DFT results

GGA-PBEsol predicts that the (010) surface of Cd4HgSeTe4 (Cm) (6.8 Å film) has an electron affinity of 3.9 eV.

r²SCAN gives the monoclinic Cu$_{2}$SiS$_{3}$(010) surface (Cc, no. 9) (thickness t = 11.0 Å) (remark: doubtful: it includes the strain energy of another functional's geometry) a surface energy σ of 0.5 J/m2.

r2SCAN+SOC gives omega-tungsten diboride a D(E) averaged from about 0.4 eV below to about 0.4 eV above E$_{F}$ of 0.256 states/eV per atom.

HISS predicts that the BaPdSi$_{3}$(100) surface (I4mm, no. 107) (thickness t = 4.4 Å) has a D(E) averaged from about 0.2 eV below to about 0.2 eV above E$_{F}$ of 0.419 states/eV per atom.

HISS predicts that a neutral C vacancy (next to 6 Zr) in Hf3Zr3C2N4 (P3m1) (36-atom cell) has a D(E) averaged from about 0.4 eV below to about 0.4 eV above E$_{F}$ of 0.221 states/eV per atom.

HSE predicts that Nb$_{5}$MoSn$_{2}$ (P-4m2, no. 115) has a formation energy from the elements of -0.3 eV atom⁻¹.

r²SCAN gives the In$_{3}$Ga$_{2}$P$_{2}$Sb$_{3}$(11-20) surface (R3m, no. 160) (thickness t = 4.3 Å) a calculated minimum vertical band gap of 1.786 eV.

vdW-DF-cx gives the Sc$_{5}$ZrP$_{6}$(010) surface (C2/m, no. 12) (thickness t = 5.6 Å) a workfunction of 3.7 eV.

r2SCAN+D3(BJ) predicts that a freestanding sheet of CuTeSeCl (P2$_{1}$/c, no. 14) (thickness of 2 layers) has an electron affinity of 4.4 eV.

HSE gives a neutral Co monovacancy (9-fold site) in Sc$_{3}$Co$_{2}$In$_{4}$ (P-6, no. 174) (27-atom supercell, referenced to the pure elements) (remark: doubtful: it includes the strain energy of another functional's geometry) a defect formation energy of 1.4 eV.

HISS gives TiPtPd$_{2}$ (P4/mmm, no. 123) a cell volume per atom of 15 Å³ per atom.

HSE predicts that the ZnAlNO(100) surface (Pca2$_{1}$, no. 29) (thickness t = 11.0 Å) has a calculated E$_{g}$ of 3.0 eV.

MS1 predicts that a neutral Si-on-Pd antisite in HfPd2Si2 (I4/mmm) (25-atom cell) has a D(E) averaged from about 0.4 eV below to about 0.4 eV above E$_{F}$ of 0.343 states/eV per atom.

AM05 predicts that F substituting for N (site 4 of 8) in ZnN6 (C2) (2.78% F) has a net spin magnetic moment per cell of 2 μB and a maximum atom-resolved spin moment of 0.926 μB.

HSE predicts that the (010) surface of V5Ni (Cmmm) (12.0 Å film) has a workfunction of 4.7 eV.

r²SCAN gives copper gallium telluride (P3m1, no. 156) a unit cell dimension a of 4.266 Å, a unit-cell edge length c of 6.998 Å, a density ρ of 5.849 g/cm^3, an avg. NN distance r$_{NN}$ of 2.568 Å and an avg. distance from Ga to its 4 NNs of 2.689 Å. In the lab, CuGaTe2 (chalcopyrite, I-42d) shows a density of 5.87 g/cm³.

HSE gives Pb substituting for Ge in FeAl6Ge2 (P31m) (1 in 12) (remark: doubtful: the cells may differ in a second way, such as a distortion that only some of them made, so their differences needn't come from the stated change) a D(E) averaged from about 0.4 eV below to about 0.4 eV above E$_{F}$ of 0.192 states/eV per atom.

AM05 predicts that Ba substituting for Th in Th2Al2C3 (Pnnm) (1 in 8) has a D(E) averaged from about 0.4 eV below to about 0.4 eV above E$_{F}$ of 0.326 states/eV per atom.

GGA-PBEsol gives PtAu$_{4}$ (I4/m, no. 87) a formation energy from the elements of 0.0 eV atom⁻¹.

GGA-PBEsol predicts that the (010) surface of Ag2ZnF5 (Cmcm) (10.8 Å film) has a D(E) averaged from about 0.2 eV below to about 0.2 eV above E$_{F}$ of 0.467 states/eV per atom.

HSE12s predicts that NbPdSi (P-62m, no. 189) has a D(E) averaged from about 0.2 eV below to about 0.2 eV above E$_{F}$ of 0.718 states/eV per atom.

DFT-LDA gives Hg substituting for In (site 5 of 5) in In5Ga3TeSe7 (P3m1) (1 in 15) a calculated occupied-unoccupied gap of 0.000 eV.

GGA-PBEsol gives the (100) surface of YNi2SiP (I4mm) (5.8 Å film) a D(E) averaged from about 0.2 eV below to about 0.2 eV above E$_{F}$ of 0.586 states/eV per atom.

HSE gives a neutral Sn monovacancy (site 3 of 3) in Sr$_{2}$Pt$_{3}$AgSn$_{4}$ (P-4m2, no. 115) (30 atoms per supercell) a D(E) averaged from about 0.4 eV below to about 0.4 eV above E$_{F}$ of 0.380 states/eV per atom.